- scandium hafnium iron silicide ScHf2Fe4Si4 (space group C2/m): r2SCAN average QTAIM charge of Sc 1.60 e, average QTAIM charge of Hf 1.56 e, average QTAIM charge of Fe -0.29 e, average QTAIM charge of Si -0.90 e
- lanthanum bismuth arsenide La3BiAs (space group Pnma): r²SCAN+rVV10 average QTAIM charge of La 1.20 e, average QTAIM charge of Bi -1.74 e, average QTAIM charge of As -1.85 e
- Pu2SbTe (space group P4/mmm): r²SCAN+rVV10 average QTAIM charge of Pu 1.38 e, average QTAIM charge of Sb -1.48 e, average QTAIM charge of Te -1.27 e
- Cu3CoCr8Se16 (space group P-4m2): r2SCAN average QTAIM charge of Cu 0.50 e, average QTAIM charge of Co 0.81 e, average QTAIM charge of Cr 1.24 e, average QTAIM charge of Se -0.77 e
- La11Pd4Ga9 intermetallic (space group Cmmm): r2SCAN average QTAIM charge of La 1.25 e, average QTAIM charge of Pd -1.21 e, average QTAIM charge of Ga -0.99 e
- SnCdAg2SeS3 (space group Cm): r²SCAN+rVV10 average QTAIM charge of Ag 0.40 e, average QTAIM charge of Cd 0.91 e, average QTAIM charge of Sn 1.51 e, average QTAIM charge of Se -0.70 e, average QTAIM charge of S -0.84 e
- high-temperature Ru2Ge3: r2SCAN average QTAIM charge of Ru -0.38 e, average QTAIM charge of Ge 0.26 e
- Mn21Ga2C6 (space group C2): r2SCAN average QTAIM charge of Mn 0.48 e, average QTAIM charge of Ga -0.23 e, average QTAIM charge of C -1.59 e
- zinc palladium platinum oxide ZnPdPt2O6 (space group Cmmm): r2SCAN average QTAIM charge of Zn 1.37 e, average QTAIM charge of Pd 0.96 e, average QTAIM charge of Pt 1.61 e, average QTAIM charge of O -0.92 e
- sodium uranium tin sulfide Na2USn2S6 (space group C2/m): r²SCAN+rVV10 average QTAIM charge of Na 0.87 e, average QTAIM charge of U 2.15 e, average QTAIM charge of Sn 1.16 e, average QTAIM charge of S -1.03 e
- strontium calcium iridium oxide Sr2CaIrO6 (space group Fm-3m): r2SCAN average QTAIM charge of Sr 1.66 e, average QTAIM charge of Ca 1.54 e, average QTAIM charge of Ir 2.34 e, average QTAIM charge of O -1.20 e
- YZrCu6 intermetallic (space group Pmm2): r2SCAN average QTAIM charge of Y 1.69 e, average QTAIM charge of Zr 1.53 e, average QTAIM charge of Cu -0.54 e
- Sc4Zr3O12 (space group P-1): r2SCAN average QTAIM charge of Sc 2.12 e, average QTAIM charge of Zr 2.67 e, average QTAIM charge of O -1.37 e
- IrLa4AsS2 (space group P2/m): r²SCAN+rVV10 average QTAIM charge of La 1.62 e, average QTAIM charge of Ir -1.88 e, average QTAIM charge of As -1.71 e, average QTAIM charge of S -1.44 e
- palladium gallium boride Pd8Ga2B (space group C2/m): r2SCAN average QTAIM charge of Pd -0.20 e, average QTAIM charge of Ga 0.67 e, average QTAIM charge of B 0.25 e
- Ca7Rh2Au2 intermetallic (space group Imm2): r2SCAN average QTAIM charge of Ca 1.26 e, average QTAIM charge of Rh -2.55 e, average QTAIM charge of Au -1.85 e
- YMg2Ga2 intermetallic (space group I4/mmm): r2SCAN average QTAIM charge of Y 1.63 e, average QTAIM charge of Mg 1.44 e, average QTAIM charge of Ga -2.26 e
- hafnium arsenide Hf2As (space group Pnma): r2SCAN average QTAIM charge of Hf 0.91 e, average QTAIM charge of As -1.83 e
- FrAu intermetallic (space group Cmcm): r2SCAN average QTAIM charge of Fr 0.74 e, average QTAIM charge of Au -0.74 e
- Sr2Mg3GaSn4 intermetallic (space group P-4m2): r2SCAN average QTAIM charge of Sr 1.41 e, average QTAIM charge of Mg 1.45 e, average QTAIM charge of Ga -0.19 e, average QTAIM charge of Sn -1.74 e
- cesium protactinium telluride Cs3PaTe8 (space group I-42m): r²SCAN+rVV10 average QTAIM charge of Cs 0.79 e, average QTAIM charge of Pa 1.85 e, average QTAIM charge of Te -0.53 e
- HgH2SCl2 (space group Cmc21): r²SCAN+rVV10 average QTAIM charge of Hg 0.85 e, average QTAIM charge of H 0.14 e, average QTAIM charge of S -0.02 e, average QTAIM charge of Cl -0.56 e
- Sr12As6N (space group R-3): r²SCAN+rVV10 average QTAIM charge of Sr 1.30 e, average QTAIM charge of As -2.12 e, average QTAIM charge of N -2.57 e
- Cr2N9H24I3 (space group P63/mmc): r²SCAN+rVV10 average QTAIM charge of Cr 1.73 e, average QTAIM charge of N -1.22 e, average QTAIM charge of H 0.41 e, average QTAIM charge of I -0.72 e